{"formula": "Ga₃AlP₄", "sg": "#215", "case": "Nb_Ga center, alloy with an ordered atomic arrangement", "xc": "DFT-HSE06", "zero-phonon transition energy for electron capture by the q = +1 defect [eV]": 1.59, "lattice reorganization energy λ (e⁻ capture, initial q = +1) [eV]": 0.14, "average phonon energy for electron capture in charge state +1 [meV]": 42, "lower bound on the HR factor for electron capture at charge +1": 3.5, "classical NMP barrier (e⁻ capture, initial charge state +1) [eV]": 3.61, "E_em (radiative e⁻ capture, initial charge +1) [eV]": 1.45}